Calculated properties

Compound; Symmetry; Case; Theory; Remark; Result
Mo4N3; Cmmm; -; r²SCAN+D3(BJ); -; formation energy per atom -0.41 eV per atom
GeSi3; C2/m; -; r²SCAN-L; -; calculated Eg 0.78 eV
Sn2Ge4Se2Te3S; Cm; -; MACE-MPA-0 (machine-learned potential); doubtful: the cell and its end members may not have kept one structure; mixing energy relative to SnGe2SeTe2 and SnGe2SeS2 in the P3m1 structure 8.187 meV/atom
Cs3KI4; Cmmm; -; DFT (r2SCAN); -; effective mass of electrons 0.36 m₀
FrScTe2; P63/mmc; -; SG4; -; formation energy per atom -1.16 eV per atom
In3BP2Sb2; Pmm2; -; DFT (PBEsol); -; frequency of the lowest Γ-point optical mode (negative values denote imaginary frequencies) -52.36 cm^-1
AgY2Sc; P4/mmm; -; DFT (r2SCAN); -; "density 5.159 g/cc; mean nearest-neighbor separation 3.216 Å; a 3.537 Å; lattice constant c 8.508 Å; mean distance d_avg of the 12 nearest atoms from the Ag site 3.275 Å"
Ta2RhRu; P4/mmm; -; DFT-LDA; -; V/N 15.2 Å³/atom
Pb2FeWO6; Fm-3m; -; DFT (r2SCAN); -; V/N 12.7 Å³/atom
ScInN2; C2/m; -; DFT (r2SCAN); -; effective mass of electrons 0.48 m₀
Pb6S3Se2Te; P3m1; -; hybrid DFT (HSE06); -; V/N 36.1 Å³/atom
Ti2Pt2S3Se5; Pm; uniaxially strained by +0.75% along [001]; r²SCAN+D3(BJ); -; frequency of the lowest Γ-point optical mode (negative values denote imaginary frequencies) -60.89 cm^-1
Co2RuAl3; P4/mmm; -; DFT-LDA; -; calculated Eg 0.00 eV
SrAu2Zn; R-3m; using the SrRh2Zn cell parameters; DFT (PBEsol); -; "frequency of the lowest Γ-point optical mode (negative values denote imaginary frequencies) 72.36 cm^-1; basal-plane resistivity due to electron-phonon scattering at room temperature 8.489 μΩ cm; phonon contribution to the c-axis resistivity at room temperature 33.56 μΩ cm; electron-phonon coupling constant λ 0.368; mean free path of electrons at room temperature 11.67 nm"
Sn2GeSi; C2; uniaxially strained by +1.2% along [100]; PET-OMat-S (machine-learned potential); -; "energy relative to the unstrained structure 0.989 meV/atom; uniaxial stress (tension positive) 0.912 GPa"
Li2PtO3; C2/m; +2.25% strain along [100], no Poisson relaxation; DFT (r2SCAN); -; "frequency of the lowest Γ-point optical mode (negative values denote imaginary frequencies) 114.5 cm^-1; average ε∞ 5.074; directionally averaged long-wavelength refractive index 2.252"
Cu2CdSnSSe3; Cm; -; DFT (PBEsol); -; frequency of the lowest Γ-point optical mode (negative values denote imaginary frequencies) 47.80 cm^-1
ScAl2N3; Immm; -; PET-OMat-S (machine-learned potential); -; V/N 9.6 Å³/atom
SiS2; Pna21; +0.75% biaxial strain parallel to (001); PET-OMAD-S (machine-learned potential); -; frequency of the lowest Γ-point optical mode (negative values denote imaginary frequencies) 83.46 cm^-1
ScGaAl2N4; Cmmm; -; DFT-LDA; -; effective mass of electrons 0.53 m₀
Cd3ZnSe3Te; Cm; -; hybrid DFT (HSE06); -; frequency of the lowest Γ-point optical mode (negative values denote imaginary frequencies) 33.08 cm^-1
Li4OI2; I4/mmm; -; DFT (PBEsol); -; "frequency of the lowest Γ-point optical mode (negative values denote imaginary frequencies) 64.25 cm^-1; average ε∞ 4.260; 300 K lattice thermal conductivity (LTC) transverse to the c axis 2.509 W/(m K); lattice thermal conductivity parallel to c (300 K) 0.863 W/(m K); directionally averaged long-wavelength refractive index 2.064"
Ga4AlAs5; I-4; -; PET-OMat-S+D3(BJ) (machine-learned potential); -; formation energy per atom -0.31 eV per atom
LaBiCu2O2Te2; P4mm; on the lattice of LaYCu2O2Te2; hybrid DFT (HSE06); -; calculated Eg 0.79 eV